cubic cobalt disilicide (Fm-3m), point defect Ar_i by PBEsol (remark: not checked against measurements; a host atom left its site as it relaxed; may depend on the cell's size) → formation energy relative to the most stable Ar site in the extreme Co-rich limit, where a native defect has zero formation energy 2.92 eV, formation energy relative to the most stable Ar site in the extreme Si-rich limit, where a native defect has zero formation energy 3.77 eV, ΔEf relative to the most stable Ar site (midpoint chemical potentials) 3.34 eV
tetragonal Ni2LuGe2 (I4/mmm) by r²SCAN (remark: not checked against measurements) → SF, summed over both spins 28.6 Å⁻², Fermi velocity averaged over the Fermi surface 5.54 ×10⁵ m/s, density of states at the Fermi level 0.604 states/(eV atom)
CaHfO3 with the perovskite structure, single-domain Pnma phase at 0 K, lattice fixed at its stress-free parameters, a ≤ b ≤ c in pseudocubic notation by r2SCAN+rVV10 with PBEsol's Born charges and ε∞ (remark: not checked against measurements) → large-signal permittivity along a over ±1 MV/cm 34.5, a-axis polarisation induced by a field of 1 MV/cm 2.96 μC/cm², capacitive energy density at an a-axis electric field of 1 MV/cm 1.47 J/cm³
an isolated pair of neutral Mn and Fe atoms, lowest electronic state found, classical scattering by the repulsive part of the potential, by centre-of-mass energy by scalar-relativistic LDA (remark: not checked against measurements) → transport cross section at 100 eV 2.82 Å², transport cross section at 300 eV 1.81 Å², transport cross section at 1000 eV 1.00 Å², transport cross section at 3000 eV 0.529 Å²
clean tungsten (110) surface, bis(cyclopentadienyl)dihydridomolybdenum adsorbed on a full inhibitor layer of bis(dimethylamino)dimethylsilane (bound by SiMe2(NMe2)2 → SiC4H12N* + C2H6N*; 1.3 per nm²), less one molecule per cell,, 1.48 nm² surface unit cell by rev-vdW-DF2//r2SCAN+rVV10 (remark: not checked against measurements) → energy of molecular adsorption, with negative values meaning bound -4.07 eV
the aqueous cleavage of the Si-Sn bond of SiH3-SnH3 (a cluster model of SiGeSn) by F⁻, 3 further explicit waters, etchant at 1 mol/L, associative path by ωB97M-V/SMD//B3LYP-D4 (remark: this method missed its lab check) → electronic energy of the pre-reaction complex with respect to the separated reactants -20.3 kJ mol⁻¹, electronic energy of transition state 1 (silicon–fluorine bond formation) referenced to the infinitely separated reactants -4.5 kJ mol⁻¹, ΔE_elec of the first intermediate (adduct) vs. separated reactants -23.5 kJ mol⁻¹, electronic energy of the post-cleavage intermediate Int2 (new ligand on the central atom) relative to the separated-reactant asymptote -30.3 kJ mol⁻¹, electronic energy of the third intermediate relative to the separated reactants (with the bond broken and a new group on the center) -39.5 kJ/mol, electronic energy of the 4th TS (H is transferred) minus the sum of the electronic energies of the isolated reactants 12.9 kJ mol⁻¹
a shorted capacitor of tetragonal (P4mm) PbZr0.5Ti0.5O3 (001) between SrO-ended SrIrO3(001) electrodes, 17 cation planes thick, ending in (Zr,Ti)O2, ordered alloy, cubic perovskite SrIrO3 strained to fit the film, abrupt single-domain model by r2SCAN+rVV10 (remark: this method missed its lab check; sensitive to spin; a band edge is near the Fermi level in r2SCAN+rVV10, so carriers may spill into the film; includes any change in the interface's bonding) → n-type Schottky barrier for P away from the electrode relative to P toward it 2.17 eV, change in electron barrier height on polarisation reversal (away from the electrode minus towards it, rescaled to a thick film) 2.90 eV, λ_eff 0.152 angstrom
β-Si3N4(0001) with 6.0 NH2 and 6.0 NH per nm², reaction N-H* + SiH3(NiPr2) → N-SiH2(NiPr2)* + H2 (first ligand exchange), 1.50 nm² cell by RPBE//r2SCAN+rVV10 (remark: not checked against measurements) → adsorption energy prior to reaction (negative values indicate binding) 0.38 eV, energy of reaction ΔEr (reactants and products both separated) -0.03 eV, reaction energy ΔE at the best site sampled, with reactants and products at infinite separation 0.11 eV, reaction energy from isolated reactants to adsorbed products (before desorption) -0.05 eV, energy of desorption of the volatile reaction product 0.02 eV
cubic magnesium oxide (Fm-3m), under uniaxial tension along [110], all other stress components relaxed by r²SCAN (remark: past the first instability in r2SCAN) → volume change at 17.5% tensile strain 13.0 %, volume change at 20% tensile strain 15.1 %, volume change at 22.5% tensile strain 17.3 %, volume change at 25% tensile strain 19.6 %, volume change at 27.5% tensile strain 21.9 %, volume change at 30% tensile strain 24.4 %
amorphous SiO2 surface bearing 4.1 OH groups per nm², reaction O-H* + Mo(PhEt)2 → O-Mo(PhEt)(PhEt·H)* (Mo(PhEt)2 = bis(ethylbenzene)molybdenum) at a full inhibitor layer of trimethoxy(propyl)silane (bound by Si(nPr)(OMe)3 + H* → SiC5H13O2* + CH4O; 2.8 per nm²), less one molecule per cell,, 1.45 nm² surface unit cell by r2SCAN+rVV10 (remark: an unconfirmed saddle; one patch of a glass that a learned potential made; the slab has a lower form) → H–C distance between the reacting atoms in the transition state 1.45 angstrom, Mo–O distance between the reacting atoms in the transition state 2.14 angstrom, O–H distance between the reacting atoms in the transition state 1.15 angstrom, Mo–C distance between the reacting atoms in the transition state 3.21 angstrom
alpha-alumina, vacancy-assisted diffusion of substitutional Cl on O sites, path: the lowest for long-range travel, charge +3 by PBEsol (remark: a rival form or path lies close; the pair may not be bound; not checked against measurements) → lowest principal value of the migration dipole tensor, P_saddle − ⟨P_ground⟩ with the ground state averaged over its orientations (positive when it dilates the lattice) -4.9 eV, intermediate principal component of the activation elastic dipole, saddle point minus orientation-averaged ground state (positive if it expands the crystal) 12.1 eV, largest eigenvalue of ΔPij = Pij(saddle) − ⟨Pij(ground state)⟩ averaged over orientations (positive for lattice expansion) 14.0 eV
SiIN(C(CH3)(NCH(CH3)2))(CH(CH3)2)* on Ni/Si-terminated NiSi(111) by RPBE//rev-vdW-DF2 (remark: the same calculation in rev-vdW-DF2 missed its lab check; the surface itself rearranges) → formation energy, gas references CH4, NH3, SiH4, HI and H2 7.88 eV
H2O on O-precovered Mo(110) (8.0 O/nm²), 1.12 nm² surface supercell by rev-vdW-DF2 (remark: this method missed its lab check on clean surfaces) → adsorption energy (negative values indicate binding) -0.79 eV, adsorption energy relative to that on the clean surface (positive = destabilized) -0.10 eV
gas-phase reaction MgHCl → MgCl + H by r2SCAN-D4//PBE0-D3(BJ) (remark: not checked against measurements) → DH_298 (bond dissociation enthalpy) 277.4 kJ mol⁻¹
orthorhombic disilicon dinitride oxide (Cmc21), point defect B_Si, charge 0, spin 1/2, about C1 symmetry, nucleus: N with 3 Si at 1.71 to 1.75 Å, 2.83 Å from the atom with the most spin by HSE06 → site-projected net spin of p character (PAW sphere) 0.023 electrons
bare Ru(0001), surface Ru atom (bonded to 9 Ru, and to Si of the adsorbate; level with the adsorbate-free surface's top heavy atom) beside the adsorbed product of the step SiMe3(NMe2) → SiMe3* + NMe2*, coverage 0.99 per nm² by r2SCAN+rVV10 (remark: the product may have lower forms) → shortest Ru–Ru bond length 2.60 angstrom, maximum bond distance r_max(Ru–Ru) 2.71 angstrom, Ru–Si bond length to the adsorbate 2.44 angstrom
2H-WS2 (P63/mmc), interstitial H, 2H polytype, at the measured lattice, charge 0, Cs symmetry, local vibrational mode: the 3rd highest of 4, a bend or wag of H across its bond to S by r²SCAN → harmonic frequency 570 cm-1
F_O in amorphous In-Ga-Zn-O (In:Ga:Zn = 10:1:1), O site with Ga–O = 1.86 Å and In–O = 2.18, 2.24, 2.28 Å before defect formation, EF = E_CBM, chemical potentials from ½F2 and ½O2 by HISS (remark: a learned potential made the glass; not checked against measurements; one site in one model; includes a lasting rearrangement of the glass) → defect formation energy, q = +1 -0.83 eV
elementary step acac* + H2O* -> Hacac* + OH* on the Pt(111) surface, Hacac: acetylacetone (enol), acac: acetylacetonate by harmonic transition-state theory on optB88-vdW//rev-vdW-DF2 (remark: the same calculation in rev-vdW-DF2 missed its lab check on barriers) → log10 of the site-normalized forward rate constant in s⁻¹ at unit coverages, 200 °C 7.6, log10 of the site-normalized forward rate constant in s⁻¹ at unit coverages, 300 °C 8.2, log10 of the site-normalized forward rate constant in s⁻¹ at unit coverages, 400 °C 8.6
the gas-phase dissociative electron attachment e⁻ + ZnEt2(py) → ZnEt(py) + C2H5⁻, py: pyridine by PBE0-D3(BJ)//ωB97X-D3(BJ) (remark: not checked against measurements) → 0 K thermochemical threshold energy 2.92 eV
cleavage of the GeFBr–Br bond in gas-phase GeFBr2 by r2SCAN-D4//ωB97X-D3(BJ) (remark: not checked against measurements) → BDE(0 K) 1.56 eV
Cl adlayer on the Rh(111) surface, 1.01 nm² surface supercell by rev-vdW-DF2 → Φ(θ = 8.9 nm⁻²) 6.05 eV, Δq_Bader per adsorbate (mean, negative for electron gain) at 8.9 nm⁻² -0.34 e, Φ(θ = 10.9 nm⁻²) 6.06 eV, Δq_Bader per adsorbate (mean, negative for electron gain) at 10.9 nm⁻² -0.30 e, Φ(θ = 11.9 nm⁻²) 6.02 eV, Δq_Bader per adsorbate (mean, negative for electron gain) at 11.9 nm⁻² -0.29 e
one extra Sb atom in 7% F fluorosilicate glass (SiOF), EF halfway between the valence and conduction band edges by r2SCAN+rVV10 on r2SCAN geometries (remark: not checked against measurements; the glass is a bond-switching model) → ground-state charge state 0.00 e
In-Ga-Zn oxide (amorphous, 1:4:1 metal atomic ratio), O atom (neighbours Ga at 1.97 Å (which has 6 O), Ga at 2.00 Å (5 O), In at 2.11 Å (6 O), In at 2.30 Å (5 O); 3.09 Å from the defect) at an O vacancy (charge +1; the missing O was bonded to 1 In, 2 Ga and 1 Zn; nearest metals In at 2.1 Å, Ga at 2.4 Å, Zn at 2.6 Å, Ga at 2.8 Å and Zn at 3.2 Å) by LAK on r2SCAN geometries (remark: a learned potential made the glass; this form is never the stable one in HSE06) → local s spin magnetization inside the PAW sphere 0.004 electrons, spin-up minus spin-down p occupancy of the atom's PAW sphere 0.039 electrons
gas-phase fragmentation of the YCl2(NCO)⁻ anion to YCl(NCO)⁻ and atomic chlorine by ωB97M-V//ωB97X-D3(BJ) (remark: not checked against measurements) → ΔE of dissociation at 0 K 5.24 eV
TiN(111), with a full layer of O in the places of the next N, after adsorbing 9.7 Cl per nm², surface unit cell of 0.93 nm² by r2SCAN+rVV10 (remark: a rebuilt layer, which a real surface needn't reach) → pre-modification mean Bader charge, lifted surface Ti bonded to 3 added Cl 2.09 e, mean Bader charge after the modification, lifted surface Ti bonded to 3 Cl of the added atoms 2.25 e, mean intact Ti–O back-bond length prior to modification for a raised surface Ti atom that binds 3 added Cl 1.957 angstrom, final mean length of the Ti–O back bonds that survive modification, for surface Ti lifted and bonded to 3 added Cl 1.834 angstrom
HfO2/SiO2 bilayer on (001) silicon, Si atom (bonded to 1 H at 1.49 Å, 2 O at 1.62 to 1.63 Å and 1 Si at 2.37 Å; bonded to the added H; 0.1 Å into the Si from the Si/SiO2 interface at the channel's upper face) at interstitial H (charge 0; spin moment 1 μB; 0.2 Å into the Si from the Si/SiO2 interface at the channel's upper face) in a stack by PBEsol ΔSCF on HSE06 geometries (remark: atoms' shifts narrowly missed their lab check; one small model of the interface; the mean of any spin-split line; the frozen core made Si's shifts 12% too large in test molecules) → Si 2p CLS vs. the same atom with the defect absent -0.05 eV
surface reaction CCHCHCHCO_ads → CHCHCHC_ads + CO_ads over Ni(111) by rev-vdW-DF2 (remark: this method missed its lab check) → Ea from the adsorbed reactant 0.47 eV
the gas-phase reaction GeMe3(NHEt) → GeMe3 + NHEt by ωB97M-V//PBE0-D3(BJ) (remark: not checked against measurements) → DH_298 (bond dissociation enthalpy) 339.5 kJ mol⁻¹, reaction free energy at 298 K and 1 bar 287 kJ mol⁻¹, reaction free energy at 500 K and 1 bar 250 kJ mol⁻¹, reaction free energy at 700 K and 1 bar 213 kJ mol⁻¹
HfO2 in the polar orthorhombic Pca2_1 structure with Mo replacing 12.5% of the cations and 6.25% of the cation sites left empty for charge compensation, zero external stress, one Hf26Mo4O64 SQS supercell, one domain, index 1 for the long axis and 3 for the polar axis, pointing along P relative to fluorite by HSE06 (remark: not checked against measurements; functionals disagree widely) → 33 component of the piezoelectric stress tensor e -1.05 C/m2
oxygen vacancy (V_O) in a-Ga2O3, 180-atom cell, configuration 2 by DD-PBE0 (remark: a learned potential made the glass; not checked against measurements) → long-range Em from the lowest-energy site in the +2 charge state 1.84 eV
rutile SnO2 (P42/mnm), interstitial Al by r2SCAN with HSE06 band edges + a hydrogenic model with r2SCAN's band mass (remark: a lower state may be missing; the host's gap may be too narrow) → (2+/+) defect level above the top of the valence band 2.75 eV, (2+/+) defect level below the bottom of the conduction band 0.10 eV, (+/0) defect level above the top of the valence band 2.83 eV, (+/0) defect level below the bottom of the conduction band 0.02 eV